Calculated properties

| formula | case | functional | remark | result |
|---|---|---|---|---|
| gas-phase reaction [Cd(OEt)2]2 → 2 Cd(OEt)2 | - | ωB97M-V//PBE0-D3(BJ) | not checked against measurements | ΔH_diss(298 K) 161.9 kJ/mol; free energy change ΔG for the reaction at 298 K, 1 bar 111 kJ/mol; free energy change ΔG for the reaction at 500 K, 1 bar 73 kJ/mol; free energy change ΔG for the reaction at 700 K, 1 bar 35 kJ/mol |
| the reaction CH3C(CH)C(CH2)CH3* → CH3C(C)C(CH2)CH3* + H* on Ru(10-15) | - | RPBE//rev-vdW-DF2 | not checked against measurements | reaction energy with each species adsorbed separately -0.71 eV |
| gaseous PbI2⁺ | doublet, rearranged, cation of: lead diiodide | ωB97X-D3(BJ) | - | harmonic frequency ω_1 (of 3 modes, lowest first) 112 1/cm; harmonic frequency ω_2 (of 3 modes, lowest first) 140 1/cm; harmonic frequency ω_3 (of 3 modes, lowest first) 196 1/cm |
| low-density amorphous structure of InGaZnO4 at 5.53 grams per cubic centimetre | 96 O atoms, quenched sample no. 3, free of defects | HSE06 on r²SCAN geometries | such values missed their lab check; a learned potential made the glass | average magnitude of the ¹⁷O quadrupole coupling constant C_Q over all O atoms 4.10 MHz; mean absolute ¹⁷O quadrupolar coupling constant C_Q over the 54 sites coordinated by 3 metal atoms 5.11 MHz; mean absolute ¹⁷O quadrupolar coupling constant C_Q over the 40 sites coordinated by 4 metal atoms 2.76 MHz |
| HCN adsorbate on Ir(211) | - | r²SCAN+rVV10//rev-vdW-DF2 | the same calculation in rev-vdW-DF2 missed its lab check on binding energies | ΔG_ads (harmonic approximation, 200 °C, 10 Pa) -1.08 eV; ΔG_ads (harmonic approximation, 300 °C, 10 Pa) -0.84 eV; ΔG_ads (harmonic approximation, 400 °C, 10 Pa) -0.60 eV |
| β-Ga2O3 | magnesium dopant on a gallium site, octahedral Ga site, -1 charge state, free-carrier scattering neglected, directionally averaged | r²SCAN + T-matrix and Boltzmann transport | this method missed its lab check on dopants that give free carriers; the defect's scattering is probably a little low | number density of defects degrading the 300 K lattice thermal conductivity by 10% 2.6e+20 cm^-3 |
| non-crystalline In–Ga–Zn oxide with [In]:[Ga]:[Zn] = 2:1:1 | Ga atom (bonded to 4 O; 3.46 Å from the defect) at an O vacancy holding one H (charge +1; as H on metal; the missing O was bonded to 2 In and 2 Zn; nearest metals Zn at 1.8 Å, Zn at 2.0 Å, In at 2.3 Å, In at 2.6 Å and Ga at 3.4 Å) | r2SCAN | not checked against measurements; a learned potential made the glass; without the cell's charged background, about 0.2 eV higher per unit of positive charge; with the core hole its sign may differ | Ga 1s BE shift (initial state only) vs. mean Ga BE of the defect-free film 0.17 eV; Ga 1s BE shift (initial state only, same atom, defective minus pristine) 0.06 eV |
| HfO2 (amorphous, 6.7 surface F per nm²) | reaction aniline → NHPh* + H* (by N-H scission), 1.19 nm² supercell | ωB97M-V//r²SCAN+rVV10 | r2SCAN+rVV10 missed its lab check on barriers; includes a rearrangement of the surface; one patch of a glass that a learned potential made; the slab has a lower form | ΔE‡ (from the adsorbed state) 1.36 eV |
| reaction CCHCHC* + O* → CCHCC* + OH* on the W(110) surface | - | RPBE//rev-vdW-DF2 | - | activation energy relative to the separately adsorbed reactants 2.44 eV |
| an isolated pair of neutral Sb and La atoms | lowest electronic state found, relative to the separate atoms | scalar-relativistic r²SCAN | not checked against measurements; r2SCAN's free La atom has a configuration that isn't the lowest in CCSD(T) | interaction energy at a separation of 1.2 Å 145.6 eV; interaction energy at a separation of 1.3 Å 101.5 eV; interaction energy at a separation of 1.4 Å 71.02 eV; interaction energy at a separation of 1.5 Å 49.46 eV; interaction energy at a separation of 1.6 Å 33.99 eV; interaction energy at a separation of 1.8 Å 15.33 eV |
| polar orthorhombic (Pca21) Hf0.5Zr0.5O2 with Sc on 6.25% of the cation sites and compensating vacancies on 1.56% of the O sites | (001) film at +1% biaxial strain, one quasi-random Hf15Zr15Sc2O63 cell, single domain, axis 1 the long one and 3 along the polarization as counted from fluorite | PBEsol | not checked against measurements | elastic constant C11 322 GPa; elastic constant C22 366 GPa; elastic constant C33 359 GPa; elastic constant C23 118 GPa; elastic constant C13 99 GPa; elastic constant C12 118 GPa |
| parallel bilayer of MgCl2 on H-MoTe2 in AbA BcA stacking | site order bottom to top, uppercase = anion, coherently strained layers | optB86b-vdW | not checked against measurements | calculated band gap 1.08 eV |
| gaseous C2H5 | name: ethyl radical | ωB97X-D3(BJ) | - | ZPVE 1.623 eV; lowest harmonic vibrational wavenumber 110 1/cm; max. harmonic vib. freq. 3273 1/cm |
| rupture of the Si–N bond of Si(NH2)3-NH2 (a molecular model of silicon nitride) by the HF2⁻ anion together with the NH4⁺ cation in water | 3 more waters included explicitly, 1 mol dm⁻³ etchant with its components already associated, proceeds associatively, not by the lowest path found | LC-ωPBE-D3(BJ)/SMD//B3LYP-D4 | this method missed its lab check; ωB97M-V's Si-N barriers are far below those from measured etch rates | Gibbs free energy barrier at 25 °C (largest rise from the reactants or any preceding minimum) 31.0 kJ/mol |
| the gas-phase ion-pair formation e⁻ + SbH2Ph → SbH2⁻ + Ph⁺ + e⁻ | - | PBE0-D3(BJ)//ωB97X-D3(BJ) | not checked against measurements | 0 K thermochemical threshold energy 9.69 eV |
| O vacancy near the o-Hf0.5Zr0.5O2(100)/a-SiO2 interface | 5.0 Å into the amorphous SiO2 from interface 1, total charge 0, reaction: Si-Si + H2O → Si-OH + H-Si | HSE06 | one path at one site in one model; may include a change elsewhere in the stack; the start differs between HSE06 and r2SCAN; not checked against measurements | Ea (forward) 1.40 eV |
| pair of neutral B and Pb atoms in vacuum | putative electronic ground state | scalar-relativistic r²SCAN | - | excitation energy from the lowest to the next electron configuration found at 1.6 Å 0.67 eV; excitation energy from the lowest to the next electron configuration found at 1.8 Å 0.17 eV; excitation energy from the lowest to the next electron configuration found at 2 Å 0.75 eV |
| gas-phase reaction Al(N(CH3)2)F2 → AlHF2 + CH3NCH2 | - | transition-state theory on ωB97M-V//PBE0-D3(BJ) with Lindemann falloff | this method missed its lab check on main-group rates; the saddle lies below the separated products | log10 of the rate coefficient in s⁻¹ at 300 °C with N2 as bath gas at 100 Pa -1.8 |
| wurtzite AlN co-doped with Mg (16.7% of cation sites) and Ti (16.7% of cation sites) | (0001) film, +3% biaxial strain, one Al32Mg8Ti8N48 SQS, single-domain | r²SCAN+rVV10 | not checked against measurements; functionals disagree widely | piezoelectric modulus e33 3.12 C m⁻² |
| gaseous ZnMe(NEtMe) | name: (ethylmethylamido)(methyl)zinc | PBE0-D3(BJ)//ωB97X-D3(BJ) | not checked against measurements | vertical IP 7.31 eV; adiabatic ionisation potential (AIP) 7.11 eV |
| pair of neutral Ru and Hg atoms in vacuum | lowest state found, impact parameter b = 0, vs. Ecm | scalar-relativistic Hartree-Fock | not checked against measurements | closest-approach distance at 1 eV 2.433 angstrom; closest-approach distance at 3 eV 2.167 angstrom; closest-approach distance at 10 eV 1.862 angstrom; closest-approach distance at 30 eV 1.572 angstrom; closest-approach distance at 100 eV 1.245 angstrom; closest-approach distance at 300 eV 0.985 angstrom |
| amorphous SiO2 with 4.1 OH per nm² plus the O-WF5* groups left by O-H* + WF6 → O-WF5* + HF | H2 adsorbed, 1.45 nm² supercell | r²SCAN+rVV10 | not checked against measurements; one patch of a glass that a learned potential made; the reference surface relaxed to a lower form; the slab has a lower form | adsorption energy for molecular (undissociated) adsorption, negative if favourable -0.05 eV |
| Ca3Hf2O7 in the Ruddlesden-Popper structure | zero-stress Cmc2_1 structure, axes as in the ideal tetragonal RP cell, a ≤ b | PBEsol | not checked against measurements | average bond angle at the anions bridging octahedra 146.6 °; largest absolute difference between a cell angle and 90° 1.6 ° |
| reaction Sc(CH3NC(CH3)NCH2)(Me-amd)* → Sc(Me-amd)* + CH3NC(CH3)NCH2* on Al/Sc-terminated Al3Sc(111) | Me-amd: N,N'-dimethylacetamidinate | harmonic transition-state theory on optB88-vdW//rev-vdW-DF2 | the same calculation in rev-vdW-DF2 missed its lab check on barriers | log10 k_fwd (s⁻¹) at 200 °C 1.1; log10 k_fwd (s⁻¹) at 300 °C 2.8; log10 k_fwd (s⁻¹) at 400 °C 4.0; log10 of the reverse rate constant in s⁻¹ at 300 °C, per site at unit coverages 7.5 |